DFT results

## Sr2Sn3O8 [P63mc]
r2SCAN results
modulus of rigidity: 30 GPa
E-modulus: 82 GPa

## cubic antiperovskite K3OBr
r2SCAN results
modulus of rigidity: 14 GPa
E-modulus: 36 GPa

## Co3Ga2 [P4/mmm]
r²SCAN+rVV10 results
modulus of rigidity: 75 GPa
E-modulus: 200 GPa

## Y2Se3 [Fddd]
r²SCAN+rVV10 results
modulus of rigidity: 29 GPa
E-modulus: 72 GPa

## Bi3SbS6 [P21/m]
r²SCAN+rVV10 results
modulus of rigidity: 19 GPa
E-modulus: 48 GPa

## ZrTiCu [I4mm]
r2SCAN results
modulus of rigidity: 53 GPa
E-modulus: 138 GPa

## Fe5Cr(PO4)6 [C2/m]
r²SCAN+U results
modulus of rigidity: 75 GPa
E-modulus: 185 GPa

## Pd(AsF6)2 [P-1]
r²SCAN+rVV10 results
modulus of rigidity: 16 GPa
E-modulus: 40 GPa

## Ca(SH)2 [P-3m1]
r2SCAN results
modulus of rigidity: 9 GPa
E-modulus: 24 GPa

## Ti4O3N [Pm-3m]
r2SCAN results
modulus of rigidity: 110 GPa
E-modulus: 285 GPa

## FeNiPt2 [P4/mmm]
r2SCAN results
modulus of rigidity: 104 GPa
E-modulus: 272 GPa

## suanite (Mg2B2O5)
r2SCAN results
modulus of rigidity: 67 GPa
E-modulus: 172 GPa
measured: Mg2B2O5 (phase not stated): Young's modulus 264.6 GPa (single crystal, whisker, along whisker axis)

## Hf3Si2 [P4/mbm]
r2SCAN results
modulus of rigidity: 105 GPa
E-modulus: 255 GPa

## HgWO4 [C2/c]
r²SCAN+U results
modulus of rigidity: 36 GPa
E-modulus: 95 GPa

## chalcopyrite CdSnP2 [I-42d]
r2SCAN results
modulus of rigidity: 31 GPa
E-modulus: 81 GPa

## Be2GeSiN4 [I-4]
r2SCAN results
modulus of rigidity: 170 GPa
E-modulus: 407 GPa